{"formula": "KPtPb", "sg": "P213", "xc": "r²SCAN", "crystal density [g/cm³]": 7.47, "cohesive energy [eV per atom]": 3.39, "density of states at the Fermi level [per eV per atom]": 0.42}
{"formula": "triclinic KHAs2O6", "sg": "P1, No. 1", "xc": "HSE", "theoretical E_gap [eV]": 5.4}
{"formula": "tetragonal Rb2MnCl5", "sg": "P4/nmm, No. 129", "xc": "r2SCAN+U+rVV10", "theoretical Eg (direct) [eV]": 1.03}
{"formula": "TiGe2", "sg": "Cmcm", "xc": "GGA-PBE", "shear modulus G [GPa]": 71, "elastic modulus [GPa]": 175}
{"formula": "Ti6ZnAl", "sg": "P-6m2", "xc": "GGA-PBE", "average volume per atom [Å³ per atom]": 17}
{"formula": "orthorhombic ordered Na0.5Li0.5BeN", "sg": "Aea2, No. 41", "case": "compare: mixture", "xc": "PBE against the same mixture", "ΔE_PBE vs. competing-phase mixture [meV/atom]": 15}
{"formula": "TlFeF6", "sg": "R-3", "xc": "r2SCAN+U", "average volume per atom [Å³ per atom]": 14}
{"formula": "orthorhombic MgMn6Zn2Sn4", "sg": "Amm2, No. 38", "xc": "r²SCAN", "formation energy from the elements [eV per atom]": 0.0}